Computed values

DFT-r2SCAN gives Zr_Sr in SrPt₂Zn₃ (space group P6/mmm, No. 191) (1 in 6) a near-Fermi-level density of states (DOS, window half-width ≈ 0.4 eV) of 0.371 states/eV per atom.